DFT results

InAlP2 in Pmm2, neutral indium monovacancy (V_{In}) (site 3 of 3), supercell size: 24 atoms, reference: pure elements
functional: MACE-MPA-0 (machine-learned potential)
formation energy E_f: 4.0 eV

MnAuCu6 in P-6m2, neutral copper monovacancy (V_{Cu}) (site 1 of 2), supercell size: 24 atoms, reference: pure elements
functional: HSE
remark: not the ground state; doubtful: it includes the strain energy of another functional's geometry
formation energy E_f: 0.8 eV

MgScNO in P4/mmm, neutral magnesium monovacancy (V_{Mg}), supercell size: 32 atoms, reference: pure elements
functional: GGA-PBEsol
formation energy E_f: 5.7 eV

Ga2Al4As3Sb3 in Pm, neutral aluminum-on-arsenic antisite (Al_{As}) (site 1 of 3), supercell size: 24 atoms, reference: pure elements
functional: r2SCAN+D3(BJ)-ATM
remark: doubtful
formation energy E_f: 2.5 eV

Sc2Pd3Sn2 in R3m, neutral Pd vacancy (14-fold site), 28-atom cell, from the pure elements
functional: r²SCAN
formation energy E_f: 0.9 eV

SrMg6Au4 in P-6m2, neutral magnesium monovacancy (V_{Mg}) (12-fold site), supercell size: 33 atoms, reference: pure elements
functional: HSE
remark: doubtful: it includes the strain energy of another functional's geometry
formation energy E_f: 1.2 eV

K2NaCrH6 in Fm-3m, neutral chromium self-interstitial (Cr_{i}), supercell size: 30 atoms, reference: pure elements
functional: WC
remark: doubtful: it includes the strain energy of another functional's geometry
formation energy E_f: 3.6 eV

Ga4Al2P3As3 in Pm, neutral phosphorus-on-arsenic antisite (P_{As}) (site 2 of 3), supercell size: 24 atoms, reference: pure elements
functional: GGA-PBEsol
formation energy E_f: -0.2 eV

Ca5Zn2Sb in Fmmm, neutral zinc monovacancy (V_{Zn}) (site 1 of 2), supercell size: 32 atoms, reference: pure elements
functional: r2SCAN+SOC
remark: doubtful: it includes the strain energy of another functional's geometry
formation energy E_f: 0.8 eV

CdZn6O7 in C2, neutral O vacancy (site 2 of 4), 28-atom cell, from the pure elements
functional: SevenNet-0+D3(BJ) (machine-learned potential)
formation energy E_f: 4.6 eV

B7P4AsSb2 in Cm, neutral boron monovacancy (V_{B}) (site 7 of 7), supercell size: 42 atoms, reference: pure elements
functional: MS1
remark: doubtful: it includes the strain energy of another functional's geometry
formation energy E_f: 2.1 eV

TaNb2MoS8 in Pmm2, neutral sulfur monovacancy (V_{S}) (site 2 of 4), supercell size: 24 atoms, reference: pure elements
functional: SevenNet-l3i5 (machine-learned potential)
remark: doubtful: it includes the strain energy of another functional's geometry
formation energy E_f: 1.9 eV